DFT results

The (100) surface of Cu$_2$FeInSe$_4$ in I$\bar{4}$2m, no. 121 (8.5 Å thick film) was studied in HSE06, where its magnetic moment per atom equals 0.46 μ_B/atom.
Within r²SCAN, the (10$\bar{1}$0) surface of Hf$_2$N$_4$Zr$_3$ in P$\bar{3}$m1, no. 164 (5.6 Å thick film) is found to have an E$_{vac}$ − E$_F$ of 3.70 eV.
Within LDA, a Ni-on-Al substitution (Ni$_\text{Al}$) (11-fold site) in Al$_3$Cu$_2$ in P$\bar{3}$m1, no. 164 (on 1 of 18 sublattice sites) is found to have a D(E) averaged from about 0.4 eV below to about 0.4 eV above E$_F$ of 0.247 states/eV per atom.
A Ga-on-Al substitution (Ga$_\text{Al}$) (next to 9 Al and 3 Cu) in Al$_3$CuTi$_4$ in P3m1, no. 156 (on 1 of 12 sublattice sites) was studied in GAM, where its D(E) averaged from about 0.4 eV below to about 0.4 eV above E$_F$ equals 0.912 states/eV per atom.
Within r²SCAN+rVV10, C$_4$CrMo$_4$Ta in P2/m, no. 10 is found to have a magnetic moment per atom of 0.16 μ_B/atom.
Within GGA-PBEsol, Sr8MgIn2 in Immm (remark: without LO-TO splitting) is found to have a maximum zone-center phonon frequency (no LO-TO splitting) of 148 cm^-1.
In experiments on undoped CdP2 (phase not stated), the band gap is 2.02 eV. Within HSE06, a Br-on-P substitution (Br$_\text{P}$) (site 2 of 2) in orthorhombic CdP$_2$ (on 1 of 16 sublattice sites) is found to have a calculated maximum bandgap in the neighbourhood of the Fermi energy of 1.881 eV and a calculated energy gap between occupied and unoccupied states of 1.881 eV.
Within rev-vdW-DF2, the (110) surface of LaCN2F in P21/m (6.3 Å film) (remark: doubtful: the cells may differ in a second way, such as a distortion that only some of them made, so their differences needn't come from the stated change) is found to have a calculated E$_g$^dir of 3.707 eV.
The (11$\bar{2}$0) surface of CoCu$_2$Ni in R3m, no. 160 (5.0 Å thick film) was studied in LDA, where its E$_{vac}$ − E$_F$ equals 4.38 eV.
Within BEEF-vdW, the (110) surface of Al$_5$Co$_2$Ir$_2$Ni in P2/m, no. 10 (7.9 Å thick film) is found to have an E$_{vac}$ − E$_F$ of 4.62 eV.
Experiment gives S2W (C7, P63/mmc) a formation enthalpy of -259.4 kJ/mol (298.15 K). 3R-S$_2$W in R3m, no. 160 was studied in rev-vdW-DF2, where its formation energy from the elements equals -0.97 eV atom⁻¹.
Within GGA-PBEsol, the (110) surface of Pt$_5$Rh$_4$Zn in P4/mmm, no. 123 (3.9 Å thick film) is found to have a surface energy per unit area of 2.38 J/m2.
Within GGA-PBEsol, Mg$_4$O$_5$Sr in C2/m, no. 12 is found to have a directionally averaged hole effective mass (harmonic mean) of 0.903 mₑ.
A Ge-on-Al substitution (Ge$_\text{Al}$) (site 2 of 3) in Al$_3$In$_2$N$_6$Sc in Cm, no. 8 (on 1 of 9 sublattice sites) was studied in SOGGA11, where its calculated maximum bandgap in the neighbourhood of the Fermi energy equals 1.679 eV and its calculated energy gap between occupied and unoccupied states equals 0.000 eV.
Within r²SCAN+D3(BJ), a 2D form of BrPoSb in P3m1, no. 156 (layer count 2) is found to have an average nearest-neighbour interatomic distance of 3.035 angstrom, an out-of-plane distance between the outermost atoms of 10.17 angstrom and an avg. interlayer spacing of 6.612 angstrom.
A neutral S vacancy (site 8 of 8) in Cd7HgS8 in P3m1 (48-atom cell, from the pure elements) was studied in r²SCAN, where its formation energy E$_f$ equals 2.28 eV.